α-quartz SiO2(0001) with 9.7 geminal silanols per nm², band of the symmetric Si-O stretch of OH bonded to Si (2 modes per cell) at the reacting site before the step O-H* + HfCl4 → O-HfCl3* + HCl, 1.4 nm² cell by PBEsol => average bond length for the stretching mode 1.644 Å